DFT results

Compound & Symmetry & Method & Remark & Formation enthalpy [eV per atom] \\
\hline
Co$_7$Ga$_3$ & C2/m & GAM & doubtful: it includes the strain energy of another functional's geometry & -0.2 \\
Hf$_6$PtSn & P3 & SOGGA11 & doubtful: it includes the strain energy of another functional's geometry & -0.4 \\
MgCdZn$_2$Te$_4$ & P3m1 & DFT-r2SCAN & - & -0.7 \\
ordered SnSe$_{0.5}$Te$_{0.5}$ & P4/mmm & WC & doubtful: it includes the strain energy of another functional's geometry & -0.3 \\
HfPdFeGa & I-4m2 & DFT-PBEsol & - & -0.5 \\
HfNbN & P4/nmm & optB86b-vdW & - & -1.3 \\
LiAg2TaSe4 & I-4 & DFT-PBEsol & - & -0.5 \\
CsKSnF$_6$ & P312 & PBEsol+D3(BJ) & doubtful: it relaxed to a cell whose proportions differ from the given one's by over 8% & -2.9 \\
SrAl$_2$ZrO$_6$ & R32 & DFT-r2SCAN & - & -3.3 \\
Ba$_5$AgZn$_4$ & P4/mmm & DFT-PBEsol & - & -0.1 \\
CuHg$_2$GaSe$_4$ & Aem2 & PET-OMat-S (machine-learned potential) & - & -0.3 \\
TiAgPtAl & I-4m2 & SOGGA11 & - & -0.6 \\
La$_4$CoPdN$_4$ & Cmmm & DFT-r2SCAN & - & -1.3 \\
CrTa$_4$VB$_6$ & P2/m & DFT-r2SCAN & - & -0.5 \\
TiMoMgC & P6$_3$mc & DFT (LDA) & doubtful: it includes the strain energy of another functional's geometry & -0.3 \\
CSe2 & R-3c & DFT (LDA) & doubtful: it includes the strain energy of another functional's geometry & 0.9 \\
Mg$_2$RhCuO$_6$ & R3 & DFT-r2SCAN & doubtful & -1.6 \\
Ba2Sr2Zn & I4/mmm & AM05 & - & 0.1 \\
Li$_2$HPSe$_4$ & P1 & PET-OMat-S (machine-learned potential) & - & -0.5 \\
CaZrN2 & Imma & r2SCAN+SOC & doubtful: it includes the strain energy of another functional's geometry & -1.6 \\
TiZr2N & Immm & RPA@r2SCAN & - & -1.0 \\
Pb4HgS3Se2 & I4/mmm & MACE-MPA-0 (machine-learned potential) & - & -0.4 \\
BiV2F9 & P321 & DFT-PBEsol & - & -2.7 \\
HfMoPtS6 & Cm & DFT-HSE06 & doubtful: it includes the strain energy of another functional's geometry & -0.8 \\
Ca$_2$IrRhZn$_4$ & Amm2 & vdW-DF-cx & doubtful: it includes the strain energy of another functional's geometry & -0.4 \\
Ti$_2$TaNi & Ama2 & DFT-HSE06 & doubtful: it includes the strain energy of another functional's geometry & -0.1 \\
FrKNaP & P-3m1 & r2SCAN+D3(BJ)+SOC & doubtful: it relaxed to a cell whose proportions differ from the given one's by over 8% & -0.4 \\
Ti$_5$C$_4$ & I4/m & RPA@r2SCAN & doubtful: it includes the strain energy of another functional's geometry & -0.9 \\
Mo2GeSe6 & C2/m & SevenNet-0 (machine-learned potential) & doubtful: it includes the strain energy of another functional's geometry & -0.5 \\
PdPt$_4$Ni$_3$ & I4/mmm & DFT-r2SCAN & - & -0.1 \\
K$_2$LaYO$_4$ & P2/m & DFT-PBEsol & - & -2.8 \\
VGe2 & P6222 & DFT (LDA) & doubtful: it includes the strain energy of another functional's geometry & -0.2 \\